Simulation summary

crystal & symmetry & theory & transverse speed of sound in a polycrystal [km/s] & elastic Debye temperature [K] \\
\hline
SrMgCo$_{2}$Si$_{2}$ (strontium magnesium cobalt silicide) & No. 164 & PBEsol & 3.509 & 451.4 \\
CaBiS$_{2}$Br & No. 12 & PBEsol & 1.942 & 216.0 \\
Sr$_{2}$Ca$_{2}$Zn$_{2}$Bi$_{3}$As & No. 8 & PBEsol & 2.002 & 215.8 \\
HfZrNiS$_{4}$ (hafnium zirconium nickel sulfide) & No. 8 & MACE-MPA-0+D3(BJ) (machine-learned potential) & 2.755 & 346.1 \\
MoWSe$_{6}$ (molybdenum tungsten selenide) & No. 12 & PET-OMAD-S (machine-learned potential) & 2.498 & 296.5 \\
intermetallic Hf$_{4}$Pt$_{4}$ZnHg$_{3}$ & No. 2 & PBEsol & 1.753 & 224.1 \\
Sr2BaPbS4 & P2/m & PBEsol & 2.484 & 271.8 \\
Sc4PdPt3Zn2 & Cm & MACE-MPA-0 (machine-learned potential) & 1.847 & 234.9 \\
Ba$_{3}$SrAsSbBr$_{2}$ & No. 6 & PBEsol & 1.747 & 172.6 \\
InAlGa2Se6 & Cm & PBEsol & 2.159 & 251.7 \\
BeCdHg3Te5 & P1 & PET-OMat-S (machine-learned potential) & 1.555 & 160.8 \\
NaSr2InI4Br2 & P1 & MACE-MPA-0 (machine-learned potential) & 1.130 & 107.5 \\
PdPtSe$_{2}$ (palladium platinum selenide) & No. 47 & PBEsol & 1.425 & 173.6 \\
Li$_{3}$SbSeS$_{3}$ & No. 8 & PET-OMat-S+D3(BJ) (machine-learned potential) & 2.122 & 254.3 \\
Cs$_{2}$Li$_{3}$I$_{5}$ (cesium lithium iodide) & No. 12 & PBEsol & 1.216 & 120.9 \\
Ga$_{2}$AlBAs$_{4}$ & No. 121 & PBEsol & 3.263 & 396.4 \\